Calculated properties

formula  case  theory  remark  trap energy above the monoclinic HfO2 valence band, +1/0 transition [eV]  trap energy above the monoclinic HfO2 valence band, 0/-1 transition [eV]
interstitial H near the monoclinic HfO2(001)/amorphous SiO2 interface  0.5 Å inside a-SiO2 from interface 2, coordinated by 1 O (q = +1) or 2 Hf (q = -1)  HISS  one site in one model; a metastable level in HSE06; the H stays a proton, with its electrons on the stack's own atoms; the same calculation in HSE06 missed its lab check  5.69  3.95